Calculated properties

Task: estimate the DFT-r2SCAN result for Li3TcO5 in P-1, #2.
Answer: net Bader charge of oxygen -1.08 e

Q: What does DFT-r2SCAN give for Li8Bi2PdO10 in C2/m, #12?
A: The net Bader charge of oxygen is -1.31 e.

Task: estimate the DFT-r2SCAN result for NaLiTcO4 in Imma, #74.
Answer: net Bader charge of oxygen -1.05 e

Q: What does DFT-PBEsol give for Li3VO4 in I-42m?
A: The net Bader charge of oxygen is -1.20 e.

Task: estimate the DFT-r2SCAN result for Li2Pd3O7 in P-3c1, #165.
Answer: net Bader charge of oxygen -0.89 e